DFT results

orthorhombic antiperovskite Ca3NAs(001), 10.0 Å thin film / DFT-PBEsol / E_vac − E_VBM 2.06 eV
zinc-blende GaN [F-43m], (110) surface, 9.5 Å film / PET-OMat-S (machine-learned potential) / surface energy σ 1.74 J/m2
rhombohedral AuLaO2(11-20) [R-3m], 3.9 Å thin film / HSE03 / calculated lowest direct bandgap 4.003 eV
cubic GaMo4Se8 [F-43m] / DFT-PBEsol / largest local spin magnetic moment μ_spin 0.138 Bohr magnetons